Calculated properties

[r²SCAN+rVV10] w-AlN(0001) capacitor (Pt(111) electrodes, shorted, V = 0), 8 cation planes thick, fcc Pt strained to fit the film, abrupt single-domain model, with 1/3 H added for each outermost cation at its top interface, polarized away from the top interface, planes counted from the interface that the polarization points away from (remark: not checked against measurements; an electrode reconstructed): out-of-plane polar cation-anion offset in cation plane 7 = 0.59 Å, out-of-plane polar cation-anion offset in cation plane 8 = 0.63 Å
[r²SCAN+rVV10] a shorted capacitor of tetragonal (P4mm) PbTiO3 (001) on SrO-ended SrRuO3(001) and under SrO-ended SrMoO3(001), 17 cation planes thick, ending in TiO2, cubic perovskite SrRuO3 and cubic perovskite SrMoO3 strained to fit the film, abrupt single-domain model, polarized away from the top interface, reached by spontaneous reversal from the opposite polarity, planes counted from the interface that the polarization points away from (remark: not checked against measurements): out-of-plane polar cation-anion offset in cation plane 7 = 0.25 Å, out-of-plane polar cation-anion offset in cation plane 8 = 0.31 Å, out-of-plane polar cation-anion offset in cation plane 9 = 0.25 Å, out-of-plane polar cation-anion offset in cation plane 10 = 0.32 Å, out-of-plane polar cation-anion offset in cation plane 11 = 0.25 Å, out-of-plane polar cation-anion offset in cation plane 12 = 0.31 Å
[r²SCAN+rVV10] shorted capacitor with a tetragonal BaTiO3 (001) ferroelectric layer (P4mm) on SrRuO3(001) with SrO termination and under Ir(001), film 17 cation planes thick, TiO2-terminated, cubic perovskite SrRuO3 and fcc Ir both strained to fit the film, abrupt interfaces and a single domain, polarized downward, planes counted in the direction of P (remark: not checked against measurements): out-of-plane polar cation-anion offset in cation plane 7 = 0.13 Å, out-of-plane polar cation-anion offset in cation plane 8 = 0.11 Å, out-of-plane polar cation-anion offset in cation plane 9 = 0.13 Å, out-of-plane polar cation-anion offset in cation plane 10 = 0.11 Å, out-of-plane polar cation-anion offset in cation plane 11 = 0.13 Å, out-of-plane polar cation-anion offset in cation plane 12 = 0.11 Å
[r²SCAN+rVV10] short-circuited RuO2(101)/AlN(0001)/RuO2(101) capacitor with a wurtzite film and O-terminated electrodes, 8 cation planes thick, rutile RuO2 strained to fit the film, single domain, polarized from bottom to top, with one N vacancy in the outermost layer at the top interface, one per 50 Å², neutral cell, planes counted from the interface that the polarization points away from (remark: not checked against measurements; an electrode reconstructed): out-of-plane polar cation-anion offset in cation plane 7 = 0.56 Å, out-of-plane polar cation-anion offset in cation plane 8 = 0.58 Å
[r²SCAN+rVV10] short-circuited VN(111)/ZnO(0001)/VN(111) capacitor with a wurtzite film and N-terminated electrodes, 8 cation layers, rock-salt VN strained to match the film, abrupt interfaces, single domain, layers numbered along the polarization direction (remark: not checked against measurements; an electrode reconstructed): out-of-plane polar cation-anion offset in cation plane 7 = 0.60 Å, out-of-plane polar cation-anion offset in cation plane 8 = 0.65 Å